Computed values

| formula | symmetry | system | method | result | expt. |
|---|---|---|---|---|---|
| MgCaSi(001) slab | Pnma | - | PBEsol | surface energy γ 1.0 J m⁻² | - |
| NiCu2Zn5 | P4/mmm | - | r2SCAN+rVV10 | mean atomic volume 12 A^3/atom | - |
| spinel Al<sub>2</sub>CdS<sub>4</sub> | - | - | r2SCAN | K<sub>0</sub> 88 GPa | Al2CdS4 (defect chalcopyrite, I-4): bulk modulus = 44.6 GPa (second-order Birch-Murnaghan fit, high-pressure X-ray diffraction) |
| Ti<sub>3</sub>ZrN<sub>4</sub> | Cmmm | dilute C dopant | r2SCAN | ΔH<sub>sol</sub>(C on N site) -1.31 eV; ΔH<sub>sol</sub>(C on N site) at saturation -0.04 eV; volume change per C atom substituting for N 1.4 Å³ | - |
| ilmenite-type MnNiO<sub>3</sub> | R-3 | - | r2SCAN | K<sub>0</sub> 215 GPa | - |
| Nd4TiSn3O14 | R-3m | (21-31) surface | r2SCAN | surface energy γ 1.4 J m⁻² | - |
| Sr<sub>3</sub>PbZr<sub>4</sub>As<sub>8</sub>O<sub>32</sub>(31-1) slab | C2 | - | PBEsol | surface energy γ 0.7 J m⁻² | - |
| Pb<sub>2</sub>NaSe<sub>3</sub> | Immm | - | r2SCAN+rVV10 | ΔH<sub>f</sub> -0.7 eV/atom | - |
| Ge<sub>2</sub>TcSi<sub>21</sub>O<sub>48</sub> | P1 | - | r2SCAN | K<sub>0</sub> 40 GPa | - |
| YCuSb2 | P4/nmm | (112) surface | the study of adsorption in HSE06 (starting from r2SCAN's structures) | E<sub>ads</sub>(H) from HSE06 -0.13 eV | - |
| V<sub>4</sub>Nb<sub>4</sub>CaBa<sub>7</sub>O<sub>24</sub> | P1 | - | HSE06 | mass per unit volume 6.26 g/cm^3; E<sub>hull</sub> (compound itself excluded from the hull) 13 meV per atom | - |
| HfK<sub>4</sub>O<sub>4</sub> | P-1 | - | HSE06 | calculated VBM–CBM gap 4.4 eV | - |
| TeSe | P1 | Ga in an interstitial position (Ga<sub>i</sub>) | r2SCAN+rVV10, against HSE06's band edges | energy separation between the deepest defect level and the nearest band edge 0.32 eV | - |
| half-Heusler NiMgSb | - | - | r2SCAN | lowest E<sub>f</sub> (antisite pair) 2.07 eV | - |
| IrZr<sub>2</sub> | I4/mcm | - | r2SCAN | mean atomic volume 20 A^3/atom | - |
| Ge3Te4 | R-3m | - | r2SCAN+D4 | exfoliation energy normalised by in-plane area 18.85 meV/Å² | - |
| ZrLiSb(110) slab | P4/nmm | - | r2SCAN | electron work function 2.8 eV | - |
| Cu2S | P43212 | - | r2SCAN+rVV10 | shear modulus G 33 GPa; Young modulus 90 GPa | - |
| W<sub>2</sub>Nb<sub>5</sub>Ta<sub>5</sub> | C2/m | - | r2SCAN | shear modulus G 55 GPa; Young modulus 153 GPa | - |
| perovskite SnCdO<sub>3</sub> | - | - | HSE06 | mean atomic volume 12 A^3/atom | - |
| rocksalt SrS | Fm-3m | - | r2SCAN+rVV10 | elongation of the equilibrium crystal habit 1; ECS flatness 1; Wulff area fraction of the main facet family 100 %; mean specific surface energy of the Wulff polyhedron 0.57 J m⁻²; nanoparticle formation energy (size 5 nm) -2.347 eV/atom; ECS sphericity 0.806 | - |
| Sr2GaSbO6 | I4/m | (100) surface | the study of adsorption in HSE06+D4 (starting from r2SCAN's structures) | energy of adsorption of H<sub>2</sub>O from the D4-corrected HSE06 hybrid functional -1.02 eV | - |
| RuAlO<sub>4</sub> | P2<sub>1</sub>/c | F in an interstitial position (F<sub>i</sub>) | r2SCAN | difference in total cell magnetic moment (with minus without one interstitial F atom) 1 μB | - |
| beta-BeLi<sub>2</sub>SiO<sub>4</sub> | - | element: Li | r2SCAN+rVV10, harmonic | one-dimensional root-mean-square displacement of lithium at 298 K from r2SCAN 0.097 Å | - |